r2SCAN+rVV10 predicts that the reaction P2(g) → P2* (adsorption of a growth species) on clean InP(110) slab (cell area 1.47 nm²) has a shortest bond from the adsorbed P to the surface's P of 2.28 Å and a shortest bond from the adsorbed P to the surface's In of 2.63 Å.